At the r2SCAN+rVV10 level, the reaction SiH3Cl(g) → SiH3* + Cl* (dissociative adsorption) at two top atoms that surface each other across a trough (bare Si and bare Si) on H-terminated Si(110) except at the reaction site (1.25 nm² cell) (remark: not checked against measurements) shows an E_ads before reaction (negative = bound) of -0.24 eV and an energy change on going from the separated reactants to the product of -2.34 eV.
According to HSE06-D3(BJ)//r2SCAN+rVV10, the reaction O-SiMe2(NMe2)* + iPrOH → O-SiMe2(OiPr)* + HNMe2 (co-reactant's ligand exchange; following O-H* + SiMe2(NMe2)2 → O-SiMe2(NMe2)* + HNMe2; the grafted Si is bonded to one O of the surface) on low-cristobalite SiO₂(101) with 4.9 single silanol groups per square nanometre (1.63 nm² cell) (remark: not checked against measurements) has an E_ads before reaction (negative = bound) of -0.95 eV, a ΔE_rxn from the separated reactants to the separated products of -0.41 eV, a reaction energy from separated reactants to separated products, best site found of -0.45 eV, an energy change from separated reactants to products still adsorbed on the surface of -0.79 eV and an energy required to desorb the gaseous product of 0.38 eV.